H-passivated Si(100)-2×1 (one H on every dimer atom) after H-to-F exchange at an areal density of 3.4 nm⁻², recoil ejection of F from the surface, 1.18 nm² slab at 0 K, outermost F launched along the outward normal, 1 bond to substrate Si / DFT (r2SCAN) / length of its F-Si bond to the surface (before the kick): 1.62 Å / Bader charge of the kicked F (before the kick): -0.86 e
Si0.5Ge0.5(100)-(2×1), with one H on each dimer atom, then modified (added HF: 1.6 per nm²), recoil ejection of F from the surface, kick along the outward normal to the F atom, which has 1 F-Si bond to the surface and lies 0.23 Å below the highest atom, 1.22 nm² cell at 0 K / DFT (r2SCAN) / length of its F-Si bond to the surface (before the kick): 1.60 Å / Bader charge of the kicked F (before the kick): -0.86 e